Simulation summary

copper (space group Fm3̄m, #225), Ir-C pair (Ir on Cu's site and interstitial C), 108-site supercell, 3.16 Å apart, sharing 3 host neighbours, C beside 6 Cu / DFT (r2SCAN) / change in the relaxation volume on pairing: -0.4 Å³ / largest displacement of a host atom: 0.13 Å / Bader charge of Ir: -0.66 e / shortest Ir-Cu distance: 2.53 Å / displacement of Ir off the lattice site: 0.06 Å / Bader charge of C: -0.91 e
nickel monosilicide (space group Pnma, #62), N-O pair (N off-centre on a vacant Ni site and O off-centre on a vacant Ni site), MnP type structure, 96-site supercell, 4.03 Å apart, on lattice sites 2.69 Å apart, sharing no host neighbours, N beside 3 Si and 1 Ni, O beside 3 Si / DFT (r2SCAN) / change in the relaxation volume on pairing: -0.7 Å³ / largest displacement of a host atom: 0.33 Å / Bader charge of N: -2.18 e / shortest N-Si distance: 1.80 Å / displacement of N off the lattice site: 1.02 Å / Bader charge of O: -1.73 e
Ru (space group P63/mmc), C-Cl pair (interstitial C and Cl off-centre on a vacant Ru site), 96-site supercell, 2.46 Å apart, sharing no host neighbours, C beside 5 Ru, Cl beside 3 Ru / DFT (r2SCAN) / change in the relaxation volume on pairing: -1.1 Å³ / largest displacement of a host atom: 0.18 Å / Bader charge of C: -0.75 e / shortest C-Ru distance: 1.98 Å / Bader charge of Cl: -0.45 e / shortest Cl-Ru distance: 2.19 Å
molybdenum (space group Im3̄m, #229), Mn-O pair (Mn on Mo's site and interstitial O), 108-site supercell, 3.24 Å apart, sharing 2 host neighbours, O beside 4 Mo / DFT (r2SCAN) / change in the relaxation volume on pairing: 0.7 Å³ / largest displacement of a host atom: 0.33 Å / Bader charge of Mn: 0.25 e / shortest Mn-Mo distance: 2.72 Å / displacement of Mn off the lattice site: 0.05 Å / Bader charge of O: -1.25 e